First-principles data

With HSE06+D3(BJ), we obtain for a neutral selenium self-interstitial in Pt3TeS2Se3 (P3m1) (36-atom cell) a density of states within about 0.4 eV of the Fermi level of 0.137 states/eV per atom.
With r²SCAN, we obtain for a (101)-oriented NbSn2 surface (I4/mcm) (8.6 Å film) a surface energy of 1.00 J/m².
Calculations on a neutral calcium antisite on the titanium site (site 2 of 2) in CaPbTi2O6 (P4mm) (40-atom cell) with LDA (remark: doubtful) yield a net spin moment of the cell of 0.369 μB and a largest spin moment on one atom of 0.057 μB.
Calculations on tungsten on the tantalum site in Ta3Mn (Pm-3n) (1 in 24) with r²SCAN yield a lattice constant a of 5.059 Å, a mean distance from the doped site to its 14 nearest neighbours of 2.925 Å and a change in volume per atom of -0.465 %.
With GGA-PBEsol, we obtain for a neutral rhodium vacancy defect (14-fold site) in TaRh2 (P63/mmc) (36-atom cell, Rh-rich) a formation energy of 2.33 eV.
With r²SCAN, we obtain for CoNi5 (Cmmm) a density of states within about 0.2 eV of the Fermi level of 1.031 states/eV per atom, a spin polarisation near the Fermi level of -72.56 % and a largest spin moment on one atom of 1.988 μB.
With r2SCAN+rVV10, we obtain for a neutral copper self-interstitial in NaMgCuF6 (P312) (27-atom cell, from the pure elements) a formation energy of -2.00 eV.
With GGA-PBEsol, we obtain for tin on the indium site in Ba3InO (R-3m) (1 in 7) a density of states within about 0.4 eV of the Fermi level of 0.723 states/eV per atom.
Calculations on a neutral strontium vacancy defect in Sr2Au3ZnGa4 (P-4m2) (40-atom cell, from the pure elements) with TM (remark: doubtful: it includes the strain energy of another functional's geometry) yield a formation energy of 3.87 eV.
Calculations on a neutral aluminum self-interstitial in Zn3Al2O6 (R3m) (44-atom cell) with DD-RSH-CAM yield a calculated widest gap near the Fermi level of 2.783 eV, a calculated gap between filled and empty levels of 1.944 eV, a net spin moment of the cell of 1 μB and a largest spin moment on one atom of 0.089 μB.
With SG4, we obtain for YBiSb4O8BrCl (I4mm) a volume of 15.8 Å³ per atom.
With GGA-PBEsol, we obtain for the (11-20) surface of CdIn4Sb4S (R3m) (6.8 Å film) an ionization potential of 4.77 eV.
With GGA-PBEsol, we obtain for gallium on the antimony site (4-fold site) in UPdSb2 (P4/nmm) (1 in 16) a density of states within about 0.4 eV of the Fermi level of 1.804 states/eV per atom, a spin polarisation near the Fermi level of -0.40 %, a net spin moment of the cell of 1.341 μB and a largest spin moment on one atom of 2.033 μB.
Calculations on a (010)-oriented Pd5Au4Ag2 surface (P-1) (14.5 Å film) with N12 (remark: doubtful: it includes the strain energy of another functional's geometry) yield a surface energy of 1.38 J/m².
With LDA, we obtain for a neutral antimony vacancy defect (site 1 of 4) in Sb8Se3 (C2/m) (44-atom cell, Se-rich) (remark: doubtful: it includes the strain energy of another functional's geometry) a formation energy of 1.53 eV.
Calculations on vanadium on the nickel site (site 2 of 2) in ScSbNi2O6 (R3) (1 in 8) with GGA-PBEsol (remark: doubtful: two programs disagree under PBEsol) yield a largest spin moment on one atom of 1.900 μB.